Simulation summary

At the r2SCAN+rVV10 level, w-Zn0.67Mg0.33O:Sr with Sr at 16.7% of cation sites (stress-free, Zn24Mg16Sr8O48 SQS supercell, one configuration) (remark: not checked against measurements) shows an electromechanical coupling coefficient k_t² of 14.1 %.

According to HSE06, w-ZnS:Ca with Ca at 25% of cation sites (stress-free, Zn36Ca12S48 SQS supercell, one configuration) (remark: not checked against measurements) has an electromechanical coupling coefficient k_t² of 11.0 %.

At the LDA level, wurtzite-structure ZnO containing 8.33 at.% sodium and 8.33 at.% scandium relative to total cations (stress-free, Zn40Na4Sc4O48 SQS supercell, one configuration) (remark: not checked against measurements) shows an electromechanical coupling coefficient k_t² of 11.1 %.

According to PBEsol, sulfur-substituted Zn0.67Mg0.33O in the wurtzite structure at an anion-site concentration of 8.33% (stress-free, Zn32Mg16O44S4 SQS supercell, one configuration) (remark: not checked against measurements) has an electromechanical coupling coefficient k_t² of 10.2 %.

According to LDA, w-ZnO:Ca with Ca at 25% of cation sites ((0001) epitaxial film, +2% biaxial strain, alloy modeled by one Zn36Ca12O48 SQS) (remark: not checked against measurements) has an electromechanical coupling coefficient k_t² of 23.0 %.

According to PBEsol, wurtzite ZnO with Na on 8.33% of the cation sites and compensating vacancies on 4.17% of the O sites (stress-free, Zn44Na4O46 SQS supercell, one configuration) (remark: not checked against measurements; the gap is narrow, which makes responses unsure) has an electromechanical coupling coefficient k_t² of 7.3 %.

According to PBEsol, wurtzite GaN with Ca on 8.33% of the cation sites and Ti on 8.33% of the cation sites ((0001) film at 0% biaxial strain, one quasi-random Ga40Ca4Ti4N48 cell) (remark: not checked against measurements) has an electromechanical coupling coefficient k_t² of 3.6 %.

At the LDA level, wurtzite-structure ZnO containing 8.33 at.% lithium and 8.33 at.% yttrium relative to total cations (stress-free, Zn40Li4Y4O48 SQS supercell, one configuration) (remark: not checked against measurements) shows an electromechanical coupling coefficient k_t² of 12.4 %.

According to r2SCAN+rVV10, wurtzite GaN with Ca on 8.33% of the cation sites and Nb on 4.17% of the cation sites (stress-free, one quasi-random Ga42Ca4Nb2N48 cell) (remark: not checked against measurements) has an electromechanical coupling coefficient k_t² of 3.1 %.

At the LDA level, wurtzite-structure AlN containing 4.17 at.% beryllium and 4.17 at.% titanium relative to total cations (stress-free, Al44Be2Ti2N48 SQS supercell, one configuration) (remark: the same calculation in r2SCAN+rVV10 missed its lab check) shows an electromechanical coupling coefficient k_t² of 8.5 %.